DFT results

amorphous-phase InGaZnO4, Ga atom (bonded to 4 O at 1.82 to 1.91 Å), undefected host, quenched structure no. 7; LAK on r²SCAN geometries (remark: such values missed their lab check; a learned potential made the glass; the sign means little, as η is near 1); quadrupole coupling C_Q of ⁷¹Ga: -15.7 MHz